First-principles data

Q: What does r2SCAN ΔSCF on r2SCAN+rVV10 geometries give for a surface Zn atom (bonded to 3 O, and to N of the adsorbate; 1.1 Å below the adsorbate-free surface's top heavy atom) beside the adsorbed product of the step O-In(NMe2)2* + H2O → O-In(NMe2)(OH)* + HNMe2 (earlier: In(NMe2)3 monomer binds at O-H and loses NMe2 as HNMe2) on hydroxylated wurtzite ZnO(0001) surface with 5.6 OH per nm² in bridge sites (surface coverage 0.92 nm⁻²) (remark: its lab check passed, but had no case like this; the slab has an unscreened polarization field; the product may have lower forms)?
A: The ΔBE_final(Zn 2p3/2) vs. substrate peak is -0.01 eV.